Computed values

Within SCAN+rVV10, TiRh4Pt intermetallic [F-43m] is found to have a heat of formation of -0.1 eV/atom.
Within HSE06, the tungsten aluminum indium oxide W2AlInO8 [Cm] is found to have a heat of formation of -2.2 eV/atom.
Within PET-OMat-S (machine-learned potential), the gold zinc aluminum telluride AuZn2AlTe4 [I-42m] is found to have a heat of formation of -0.4 eV/atom.
calcium selenogallate [P-42m] was studied in r²SCAN+D3(BJ), where its heat of formation equals -1.0 eV/atom.
Pb4 S3 Se1 Sn1 Te1 [Imm2] was studied in LDA, where its heat of formation equals -0.5 eV/atom.
Within r²SCAN, Mg2HfGeSe6 [R3] is found to have a heat of formation of -1.0 eV/atom.
Within optB88-vdW, C1 Ge7 [Pmm2] (remark: doubtful: it includes the strain energy of another functional's geometry) is found to have a heat of formation of 0.3 eV/atom.
YScAg4 intermetallic [Cmmm] was studied in PBEsol, where its heat of formation equals -0.3 eV/atom.
C3 Si2 Zr1 [Imm2] was studied in r²SCAN, where its heat of formation equals -0.2 eV/atom.
Y6InAgZn4 [I4/mmm] was studied in MACE-MPA-0 (machine-learned potential), where its heat of formation equals -0.4 eV/atom.
the calcium manganese antimonide CaMn2Sb2 [P2_1/m] was studied in optB86b-vdW (remark: doubtful: it includes the strain energy of another functional's geometry), where its heat of formation equals -0.3 eV/atom.
Within PET-MAD-S 1.6 (machine-learned potential), Y2CF2 [P-3m1] is found to have a heat of formation of -2.8 eV/atom.